Calculated properties

gas-phase dissociative ionization e⁻ + GeMe3(OAc) → GeMe2(OAc) + CH3⁺ + 2 e⁻ by r2SCAN-D4//ωB97X-D3(BJ) (remark: not checked against measurements) → Eth (thermochemical, 0 K) 13.36 eV